Simulation summary

| formula | space group | theory | nearest neighbours (Pt–Ge) [Å] | nearest neighbours (Rh–Ge) [Å] | nearest neighbours (La–Ge) [Å] |
|---|---|---|---|---|---|
| La₂RhPt₃Ge₄ | P4̄m2 | r²SCAN | 2.51 | 2.53 | 3.31 |